* amorphous SiO2 with 4.1 OH per 100 Å² of surface, reaction O-H* + MoO2Cl2 → O-MoO2Cl* + HCl at a full inhibitor layer of pivalic acid (bound by tBuCOOH + OH* → C5H9O2* + H2O; 2.8 per nm²), 1.45 nm² cell, gas at 10 Pa: transition-state theory on HSE06-D3(BJ)//r2SCAN+rVV10 (remark: not checked against measurements; one patch of a glass that a learned potential made; the slab has a lower form; with estimated vibrations) Arrhenius activation energy of the reaction from the adsorbed state (400 °C) 0.72 eV, log10 of the rate constant of the reaction from the adsorbed state in s⁻¹ (400 °C) 7.8, log10 of the reverse rate constant in s⁻¹ (400 °C) 11.3, log10 of the reaction probability per collision (400 °C) -4.8